Formula; Space group; System; Theory; Remark; Result
amorphous Al₂O₃ with 7.2 OH/nm²; -; "reaction O-H* + Mo(NtBu)2(NMe2)2 → O-Mo(NtBu)2(NMe2)* + HNMe2 (Mo(NtBu)2(NMe2)2 = bis(tert-butylimido)bis(dimethylamido)molybdenum) at a full inhibitor layer of (dimethylamino)trimethylsilane (bound by SiMe3(NMe2) + H* → SiC3H9* + C2H7N; 2.7 per nm²), less one molecule per cell,, 1.11 nm² surface unit cell"; HSE06-D3(BJ)//r²SCAN+rVV10; "not checked against measurements; from a constrained structure, not a true saddle; one patch of a glass that a learned potential made; the slab has a lower form; the true top may be higher"; "TS energy relative to separated reactants -0.30 eV; increase in TS energy caused by the inhibitor, relative to the uninhibited surface, each at its best site 0.90 eV"
O₂* on mixed Ru/Si-terminated RuSi(110) (CsCl structure); -; -; rev-vdW-DF2; this method missed its lab check on binding energies; "harmonic Gibbs free energy of adsorption at 10 Pa and 200 °C -0.39 eV; harmonic Gibbs free energy of adsorption at 10 Pa and 300 °C -0.14 eV; harmonic Gibbs free energy of adsorption at 10 Pa and 400 °C 0.10 eV"
pseudomorphic Ta/ZrN(100) with a clean substrate surface; -; -; r²SCAN+rVV10; -; ε∥ vs. own bcc (100) (+ tensile, − compressive) -1.8 %
amorphous mixed oxide of indium, gallium and zinc in the atomic proportions 3:1:2; -; "Ga atom (bonded to 4 O; 3.28 Å from the defect) at interstitial H (charge -1; as H on metal; nearest metals Zn at 1.7 Å, In at 1.9 Å, In at 2.8 Å, Zn at 3.0 Å and Zn at 3.2 Å)"; r2SCAN; "such values missed their lab check; a learned potential made the glass; usually not the lowest form at this charge; includes a lasting rearrangement of the glass"; "⁷¹Ga C_Q -7.6 MHz; electric field gradient asymmetry parameter 0.64"
Si dangling bond (backed by three O) with B in place of the Si near the interface of SiO2 on Si(110); -; 4.3 Å into the a-SiO₂ from interface 2; HSE06; "one site in one model; shallow levels aren't counted"; stable defect charge state q from VBM to CBM of Si 0.00 e
trivalent Si center back-bonded to two Si atoms and one O atom near the Si(001)/HfSiO₄ interface; -; 0.7 Å into the Si from interface 1, the upper (001) face of Si against HfSiO4, total charge 0, reaction: Si• + H2 → Si-H + H; HISS; "one path at one site in one model; the released atom ends up bonded, not free; the same calculation in HSE06 missed its lab check"; barrier for the forward reaction 0.85 eV
monomeric trimethylaluminum on bare W(110); -; intact molecule, surface coverage 0.88 nm^-2; RPA@PBEsol//r²SCAN+rVV10; "not checked against measurements; the RPA's k-mesh may be too coarse; counts from the monomer, though the vapour can be largely dimers; at best metastable, as a reacted form is lower in r2SCAN+rVV10"; adsorption energy, negative when adsorption is favourable -1.62 eV
amorphous gallium zinc oxide with an atomic Ga:Zn ratio of 2:1; -; "H atom (neighbours Ga at 1.58 Å (which has 3 O); nearest O at 2.62 and 2.75 Å) at an O vacancy holding one H (charge +1; as H on metal; the missing O was bonded to 2 Ga and 1 Zn; nearest metals Ga at 1.8 Å, Zn at 2.2 Å, Ga at 2.8 Å, Ga at 3.1 Å and Ga at 3.3 Å)"; LAK on r²SCAN geometries; "such values missed their lab check, which had only other elements; a learned potential made the glass"; "²H C_Q 0.074 MHz; electric field gradient asymmetry parameter 0.04"
HfO₂ (polar orthorhombic Pca2₁) doped with Mg on 3.12% of the cation sublattice and charge-balanced by vacancies on 1.56% of O sites; -; uniform switching with polar-spacer interchange, (001) film, ε_biax = +3%, one quasirandom Hf₃₁MgO₆₃ cell; r²SCAN+rVV10; -; "transition-state cell volume normalised by the number of cation sites 34.61 Å³; calculated band gap (at the transition state) 4.19 eV"
wurtzite GaN; P63mc; C on N's site; r2SCAN; -; "r_min(C–Ga), charge state q = 0 1.95 Å; carbon displacement from the lattice site in the 0 charge state 0.03 Å"
vacancy of W in free-standing monolayer WS2 (2H) under 2% biaxial compression; -; -; HSE06; not checked against measurements; "neutral-state formation energy with body-centred cubic tungsten as the reference phase 7.65 eV; formation energy of the neutral defect under W-rich conditions 7.65 eV; formation energy of the neutral defect under S-rich conditions 4.95 eV"
gas-phase dissociation FeCpCl⁺ → FeCl + Cp⁺; -; -; ωB97M-V//ωB97X-D3(BJ); "not checked against measurements; a ground state's spin is unsure; spin-contaminated"; dissociation energy at 0 K 3.80 eV
a-InGaZnO₄ (cooling rate 270 K/ps); -; "O atom (bonded to 1 In, 2 Ga and 1 Zn; 3.89 Å from the defect) at interstitial H (charge +1; as a hydroxyl; nearest metals Zn at 2.5 Å, Ga at 2.6 Å, In at 2.6 Å, Zn at 2.9 Å and In at 3.1 Å)"; LAK on r²SCAN geometries; "such values missed their lab check; a learned potential made the glass; the sign means little, as η is near 1"; C_Q (e²qQ/h) of ¹⁷O 2.04 MHz
TiN; Fm3̄m; freestanding nanowire (growth direction [111], diameter 0.94 nm), wire stoichiometry Ti₂₇N₂₇, 54 atoms in the 1D unit cell; PBEsol on rescaled r²SCAN geometries; this method missed its lab check on elements' work functions; work function Φ 3.21 eV
gaseous HfCl2(OH)2⁺; -; doublet, cation of: dichlorodihydroxohafnium; ωB97X-D3(BJ); -; "ZPE 0.773 eV; lowest harmonic vibrational frequency 79 1/cm; max. harmonic vib. freq. 3930 1/cm"
Hf(OMe)4 adsorbed on β-Si3N4(0001) with 6.0 NH2 and 6.0 NH per nm²; -; intact molecule, surface coverage 0.67 nm^-2; RPBE-D3//r²SCAN+rVV10; "not checked against measurements; counts from the monomer, though the vapour can be largely dimers"; adsorption energy, negative when adsorption is favourable -1.18 eV
bare RuAl(110); -; B atom (bonded to 3 Cl) of intact adsorbed BCl3, coverage 1.00 per nm²; r²SCAN on r²SCAN+rVV10 geometries; at best metastable, as a reacted form is lower; "Bader charge on B in the ground state 2.03 e; q_Bader(B) with the core hole (hole charge included) 0.45 e; adsorbate's uptake of Bader electrons in response to core ionisation (overstates the charge transfer) 1.13"
H₂* + F* → HF* + H* on Ir(111); -; -; harmonic transition-state theory on RPBE//rev-vdW-DF2; "a stray imaginary mode, so a lower structure may lie near; no saddle was found on the path"; "log10 of the forward rate constant in site⁻¹ s⁻¹ at 200 °C and unit coverages 12.8; log10 of the forward rate constant in site⁻¹ s⁻¹ at 300 °C and unit coverages 12.9; log10 of the forward rate constant in site⁻¹ s⁻¹ at 400 °C and unit coverages 13.0; log₁₀(k_−1/s⁻¹), reverse step, per site with θ = 1 for each reacting adsorbate, T = 300 °C 7.1"
wurtzite AlN with 4.17% In and 4.17% Y on the cation sublattice; -; fully relaxed Al₄₄In₂Y₂N₄₈ supercell, one special quasi-random structure; r²SCAN+rVV10; -; "effective CN of Al 4.0; mean Al bond length 1.897 Å; effective CN of In 4.0; mean In bond length 2.114 Å; effective CN of Y 4.0; mean Y bond length 2.183 Å"
Sb_Si in TaSi₂(101̄2) (Si termination, depth 1.9 Å); -; -; r²SCAN+rVV10 on rescaled rev-vdW-DF2 geometries; the same calculation in rev-vdW-DF2 missed its lab check on pure metals; "energy change on replacing one silicon atom with antimony drawn from gaseous SbH₃ less 3/2 H₂, the removed atom going to solid silicon 0.24 eV; segregation energy ΔE_seg referenced to a like site 4.2 Å beneath the surface (negative values favour this site) -0.11 eV"
gaseous Sr(O2CH)2; -; name: bis(formato)strontium; binary-encounter-Bethe (BEB) theory on Hartree-Fock orbitals with an ωB97M-V threshold; not checked against measurements; "maximum total electron-impact ionization cross section 11.7 Å²; electron energy E_max at peak ionization cross section 90 eV"
bond scission of adsorbed NHN that gives N₂* and H* on rhodium (211); -; -; RPBE//rev-vdW-DF2; the barrier may be far too high, as the path may not begin at the reactant's lowest pose; activation barrier relative to the adsorbed reactant 0.63 eV
fluorinated m-HfO₂(1̄11) (18.3 F/nm²); -; one impact of a neutral 5 eV F atom, incident along the normal, on a line that passes 1.14 Å from F 1.0 Å above the top and 1.30 Å from Hf 0.5 Å below the top, slab at 0 K; PBEsol on r²SCAN geometries; "not checked against measurements; one trajectory, not a mean"; lasting energy change (of the relaxed slab holding the F and whatever left it, at rest, over the untouched slab and the free projectile) -1.32 eV
gas-phase dissociative ionization e⁻ + SiMe(NEt2) → SiMe⁺ + NEt2 + 2 e⁻; -; -; r²SCAN-D4//ωB97X-D3(BJ); not checked against measurements; thermochemical threshold at 0 K 10.89 eV
amorphous In-Zn oxide (In:Zn = 1:2); -; "Zn atom (bonded to 5 O; 2.87 Å from the defect) at an O vacancy holding one H (charge +1; as H on metal; the missing O was bonded to 4 In; nearest metals In at 1.9 Å, In at 2.2 Å, In at 2.5 Å, Zn at 2.9 Å and In at 2.9 Å)"; r2SCAN; "not checked against measurements; a learned potential made the glass; without the cell's charged background, about 0.2 eV higher per unit of positive charge; with the core hole its sign may differ"; "initial-state contribution to the Zn 1s binding energy shift from the average over Zn atoms in the defect-free film -0.07 eV; Zn 1s binding energy shift in the initial-state approximation, relative to the same atom without the defect 0.06 eV"
W_2 on single-layer MoSe₂; -; lowest-energy 3D or upright configuration; r²SCAN+rVV10; -; "shortest W-W distance in the cluster 2.20 Å; shortest bond length to surface Se 2.54 Å; sum of the Bader charges of the cluster atoms 0.47 e; cluster net spin magnetic moment from Hirshfeld analysis 1.2 Bohr magnetons; cluster–support adhesion energy, E_adh (gas-phase cluster fixed in the adsorbed geometry as reference, positive for binding) 1.92 eV"
isolated neutral Ga–Br atom pair; -; lowest-energy state found, with respect to the isolated atoms; scalar-relativistic r²SCAN; not checked against measurements; "potential energy of interaction with the atoms 1.2 Å apart 46.97 eV; potential energy of interaction with the atoms 1.3 Å apart 29.57 eV; potential energy of interaction with the atoms 1.4 Å apart 17.93 eV; potential energy of interaction with the atoms 1.5 Å apart 10.10 eV; potential energy of interaction with the atoms 1.6 Å apart 4.839 eV; potential energy of interaction with the atoms 1.8 Å apart -0.977 eV"
amorphous indium zinc oxide with an atomic In:Zn ratio of 1:3; -; O atom (bonded to 3 Zn at 1.88 to 1.96 Å), defect-free, melt-quenched sample 1; HSE06 on r²SCAN geometries; "such values missed their lab check; a learned potential made the glass; the sign means little, as η is near 1"; C_Q (e²qQ/h) of ¹⁷O 3.92 MHz
gaseous La(OH)2⁻; -; singlet, anion of: dihydroxolanthanum; ωB97X-D3(BJ); -; "distance from the lanthanum centre to a ligand oxygen atom 2.185 Å; ∠O–La–O 114 deg"
gas-phase dissociative electron attachment e⁻ + CoMe(CO)2 → Co(CO)2 + CH3⁻; -; -; r²SCAN-D4//ωB97X-D3(BJ); "not checked against measurements; the double hybrid and the other functionals disagree"; thermochemical threshold at 0 K 1.91 eV
pristine Cu(111); -; "Cl atom (bonded to Mo, and to Cu of the surface; one of 2 alike) of intact adsorbed MoCl5, adsorbed at an areal density of 1.14/nm²"; r²SCAN+rVV10; -; "interatomic distance between bonded Cl and Mo atoms 2.43 Å; adsorbate–surface Cl–Cu bond length 2.33 Å; height relative to the topmost heavy atom of the surface before adsorption 2.3 Å"
RhSi; Pnma; unsupported (001) film with a thickness of 0.64 nm, made, 8 atomic layers thick, terminated on each side by Si 0.93 Å above the next Rh plane before relaxation, current in the [100] direction at 300 K; RPBE on rescaled r²SCAN geometries; not checked against measurements; "ballistic conductance per unit width G/W 2.66 G₀/nm; ballistic conductance per unit cross-sectional area 0.320 ×10¹⁵ S/m²; per-area ballistic conductance ratio (G/A)/(G/A)_bulk 2.77; conductivity relative to bulk at the same constant relaxation time 4.70"